Simulation summary

1. W(110) (clean surface), (cyclopentadienyl)tris(dimethylamido)hafnium adsorbed on a full inhibitor layer of benzenethiol (bound by PhSH → C6H5S* + ½ H2; 2.0 per nm²), less one molecule per cell,, 1.48 nm² cell: r2SCAN+rVV10 closest C···W contact, C of the molecule to W of the surface 2.14 angstrom, vertical distance of the precursor's Hf above the undisturbed layer's highest heavy atom 2.1 angstrom, net Bader charge of the adsorbed molecule -1.08 e
2. Mo(110) (clean surface), reaction AlCl3 → AlCl* + Cl* + Cl* (in which further bonds part too), 1.12 nm² cell: RPBE//r2SCAN+rVV10 (remark: not checked against measurements; other bonds change too) energy of the adsorbed products relative to the separated reactants -2.31 eV
3. non-crystalline HfO2 with 6.7 surface OH groups per square nanometer, reaction [C2H5O]* + Hf(MeCp)2Me(OMe) → Me* + [C2H5O]Hf(MeCp)2(OMe) (Hf(MeCp)2Me(OMe) = methoxo(methyl)bis(methylcyclopentadienyl)hafnium) at a full inhibitor layer of ethanol (bound by EtOH + OH* → C2H5O* + H2O; 5.9 per nm²), less one molecule per cell,, 1.19 nm² cell: ωB97M-V//r2SCAN+rVV10 (remark: not checked against measurements; from a constrained structure, not a true saddle; one patch of a glass that a learned potential made) apparent activation energy relative to the separated reactants 1.58 eV, E_a from the adsorbed state 2.69 eV
4. methylated amorphous SiO2 (a model of SiOCH), with 2.8 Si-CH3 and 1.4 OH per nm², reaction C2H3O2* + NH3 → AcOH + NH2* at a full inhibitor layer of acetic acid (bound by AcOH + OH* → C2H3O2* + H2O; 0.7 per nm²), 1.45 nm² cell: ωB97M-V//r2SCAN+rVV10 (remark: r2SCAN+rVV10 missed its lab check on layers' densities and losses; a higher saddle may lie on the way; one patch of a glass that a learned potential made; the slab may have a lower form) E_a from the adsorbed state 0.75 eV, apparent activation energy relative to the separated reactants 0.44 eV
5. Co(0001) (clean surface), reaction Ru(tmm)(CO)3 → Ru(tmm)(CO)2* + CO* (Ru(tmm)(CO)3 = tricarbonyl(trimethylenemethane)ruthenium) at a full inhibitor layer of butanal (bound by butanal → C4H7O* + ½ H2; 6.1 per nm²), 1.47 nm² cell: rev-vdW-DF2//r2SCAN+rVV10 (remark: not checked against measurements; from a constrained structure, not a true saddle; the inhibitors move aside, over an unknown barrier) apparent activation energy relative to the separated reactants 5.84 eV, E_a from the adsorbed state 6.16 eV, transition-state energy difference between the inhibited and uninhibited surfaces (inhibited − uninhibited, each at its best site) 8.24 eV
6. adsorbate-free (010) face of NiSi (Miller indices referred to the Pnma cell with b shortest), reaction Ru(EtCp)2 → Ru(EtCp)* + EtCp* (Ru(EtCp)2 = bis(ethylcyclopentadienyl)ruthenium) at a full inhibitor layer of butanethiol (bound by BuSH → C4H9S* + H*; 4.4 per nm²), 1.13 nm² cell, gas at 10 Pa: transition-state theory on rev-vdW-DF2//r2SCAN+rVV10 (remark: not checked against measurements; a structure isn't fully relaxed; a surface atom is drawn up, over an unknown barrier; from a constrained structure, not a true saddle; other bonds change too; the final products' energy is unknown; the inhibitors move aside, over an unknown barrier; the slab has a lower form; with estimated vibrations) log₁₀ of the net reaction rate per surface site (s⁻¹) at 150 °C, side reactions ignored -69.6, log₁₀ of the net reaction rate per surface site (s⁻¹) at 250 °C, side reactions ignored -56.6, log₁₀ of the net reaction rate per surface site (s⁻¹) at 350 °C, side reactions ignored -47.7
7. bare TiN(100), reaction [C6H5O3P]H* + MoCl5 → [C6H5O3P]MoCl4* + HCl at a full inhibitor layer of phenylphosphonic acid (bound by PhPO3H2 → PC6H6O3* + ½ H2; 4.5 per nm²), 1.78 nm² cell: optB88-vdW//r2SCAN+rVV10 (remark: not checked against measurements; from a constrained structure, not a true saddle; the adsorbed precursor is ionized, so this holds only at about one per cell) E_a from the adsorbed state 3.56 eV
8. Cu(111) (clean surface), tris(acetylacetonato)rhodium adsorbed, 1.48 nm² cell, gas at 10 Pa: transition-state theory on r2SCAN+rVV10 (remark: a lower, reacted state exists) log10 θ_eq of the intact molecule at 250 °C, neglecting reactions -6.5
9. (0001) surface of wurtzite CoO bearing 5.7 bridging OH groups per square nanometre, representing cobalt native oxide, reaction Ru(tmm)(CO)3 → C7H5O3Ru* + H* (by C-H scission, and then H2O leaves to the gas; Ru(tmm)(CO)3 = tricarbonyl(trimethylenemethane)ruthenium) at a full inhibitor layer of butylphosphonic acid (bound by BuPO3H2 → PC4H10O3* + H*; 2.8 per nm²), 1.40 nm² cell: optB88-vdW//r2SCAN+rVV10 (remark: not checked against measurements; from a constrained structure, not a true saddle; the highest top is that of the by-product's leaving; this method nearly closes the oxide's gap) apparent activation energy relative to the separated reactants 2.12 eV, E_a from the adsorbed state 2.97 eV, energy of an earlier top, at which the bonds change (relative to the separated reactants) 1.53 eV
10. Ru(0001) (clean surface), reaction [C8H17S]* + Hf(NMe2)4 → NMe2* + [C8H17S]Hf(NMe2)3 (Hf(NMe2)4 = tetrakis(dimethylamido)hafnium) at a full inhibitor layer of 1-octanethiol (bound by OctSH → C8H17S* + ½ H2; 5.7 per nm²), 1.57 nm² cell: rev-vdW-DF2//r2SCAN+rVV10 (remark: not checked against measurements; an inhibitor lifts off the surface, over an unknown barrier; from a constrained structure, not a true saddle) apparent activation energy relative to the separated reactants 8.46 eV, E_a from the adsorbed state 8.90 eV
11. Si(110), with one H on each top Si atom, reaction Mo(CO)6 → Mo(CO)5* + CO, 1.25 nm² cell, gas at 10 Pa: transition-state theory on HSE06-D3(BJ)//r2SCAN+rVV10 (remark: r2SCAN+rVV10 missed its lab check on sticking probabilities) log₁₀ of the net reaction rate per surface site (s⁻¹) at 150 °C, side reactions ignored -12.1, log₁₀ of the net reaction rate per surface site (s⁻¹) at 250 °C, side reactions ignored -9.7, log₁₀ of the net reaction rate per surface site (s⁻¹) at 350 °C, side reactions ignored -8.0, log₁₀ of the net reaction rate per surface site (s⁻¹) at 450 °C, side reactions ignored -6.8
12. Si0.5Ge0.5(100), with OH on each dimer's Si and H on its Ge, on alternate sides of the row, tetrakis(dimethylamido)hafnium adsorbed on a full inhibitor layer of (dimethylamino)trimethylsilane (bound by SiMe3(NMe2) + H* → SiC3H9* + C2H7N; 3.3 per nm²), less one molecule per cell,, 1.22 nm² cell, gas at 10 Pa: transition-state theory on r2SCAN+rVV10 (remark: not checked against measurements; one random arrangement of the alloy; with estimated vibrations) log10 θ_eq of the intact molecule at 250 °C, neglecting reactions -8.5